DFT results

## gas-phase ligand exchange Hf(N(CH3)2)3Cp + Zn(C2H5)2 → Hf(N(CH3)2)2(C2H5)Cp + Zn(N(CH3)2)(C2H5)
collision-limit rate theory on ωB97M-V//ωB97X-D3(BJ) results
remark: not checked against measurements; no saddle was found, and the real rate may be far lower; one step's saddle wasn't found in DFT
log10 P_rxn per collision (upper limit, 100 °C, high-P limit): -8.8
log10 P_rxn per collision (upper limit, 200 °C, high-P limit): -6.9
log10 P_rxn per collision (upper limit, 300 °C, high-P limit): -5.6
log10 P_rxn per collision (upper limit, 400 °C, high-P limit): -4.7

## homogeneous gas reaction in which WOF4 and Al(CH3)2Cl swap ligands to yield WOClF3 and Al(CH3)2F
collision-limit rate theory on ωB97M-V//ωB97X-D3(BJ) results
remark: not checked against measurements; no saddle was found, and the real rate may be far lower; a second search found a slower path, over a saddle
log10 P_rxn per collision (upper limit, 100 °C, high-P limit): -0.2
log10 P_rxn per collision (upper limit, 200 °C, high-P limit): -0.2
log10 P_rxn per collision (upper limit, 300 °C, high-P limit): -0.2
log10 P_rxn per collision (upper limit, 400 °C, high-P limit): -0.2